{"formula": "Si(001)-(2×1)-H surface with the in-plane lattice strained +3.0% from its unstrained value", "case": "neutral Pb atom on Si's site, cell cross-section 2.51 nm² parallel to the surface", "xc": "r2SCAN+rVV10", "remark": "this method missed its lab check", "E(layer 6) − E(layer 9) [eV]": -0.02}
{"formula": "clean Si(001)-2×1, strained by +3.0% in its plane", "case": "neutral C atom on Si's site, calculated in a cell of 2.51 square nanometers", "xc": "rev-vdW-DF2//r2SCAN+rVV10", "remark": "r2SCAN+rVV10 missed its lab check; a bare dimer is flat rather than buckled in some state; on this stretched face a flat dimer may be lower", "ΔE_seg, 9th-to-6th-layer, negative = favorable [eV]": -0.05}